Crystal; Symmetry; Method; Formation energy [eV per atom]
C4 Nb1 V3; Pm-3m; DFT-r2SCAN; -0.55
MgAl2HfO6; P4/mmm; DFT-r2SCAN; -2.98